Calculated properties

We ran detailed balance with unit sticking on rev-vdW-DF2 on AlH(CH3)Cl on the Al-terminated (10-11) surface of Ni2Al3 (remark: this method missed its lab check on binding energies) and found that its log10(k_des/s⁻¹) at 200 °C is -6.2, its log10(k_des/s⁻¹) at 300 °C is -2.1 and its log10(k_des/s⁻¹) at 400 °C is 0.8.